Calculated properties

- LiZnN (110) [F4̄3m]/Al₂O₃ (011̄2) [R3̄c] interface: r2SCAN+rVV10 with HSE06 band edges VBO (film − the substrate) 2.79 eV, CBO (film − the substrate) -3.51 eV
- BP (110) [F4̄3m]/GdScO₃ (001) [Pnma] interface, coincidence cell 2: r2SCAN+rVV10 with HSE06 band edges (remark: 4f levels left out) VBO (film − the substrate) 3.82 eV, CBO (film − the substrate) -0.513 eV
- InGaSb₂ (001) [P4̄m2] [zincblende (100)]/CaCd₂Sb₂ (101̄1) [P3̄m1] interface: r2SCAN+rVV10 with HSE06 band edges VBO (film − the substrate) 0.0298 eV, CBO (film − the substrate) -0.437 eV
- InN (112̄0) [P6₃mc]/InGaO₃ (112̄0) [P6₃/mmc] interface: r2SCAN+rVV10 with HSE06 band edges VBO (film − the substrate) 1.36 eV, CBO (film − the substrate) -1.25 eV